crystal & symmetry & functional & result \\
\hline
monoclinic lithium yttrium scandium sulfide Li$_{2}$YScS$_{4}$ & P2/m, no. 10 & r²SCAN & conduction-band effective mass 0.64 m₀ \\
monoclinic rubidium tetratitanate & C2/m, no. 12 & r²SCAN & rubidium 4p occupation number per atom 6.0; mean energy of the filled rubidium 4p states measured from the valence band edge -8.79 eV; titanium 3d occupation number per atom 2.0; mean energy of the filled titanium 3d states measured from the valence band edge -2.64 eV; oxygen 2p occupation number per atom 4.9; mean energy of the filled oxygen 2p states measured from the valence band edge -1.88 eV \\
tetragonal francium sodium sulfide FrNaS & P4/nmm, no. 129 & r2SCAN+SOC & r²SCAN bandgap including SOC 2.63 eV \\
rhombohedral Mg-Mn-Pt-Al compound MgMnPt$_{4}$Al$_{2}$ & R$\bar{3}$m, no. 166 & r²SCAN & colour parameter L* 77; color coordinate a* 7; b* value 10; metric chroma C*$_{ab}$ 12 \\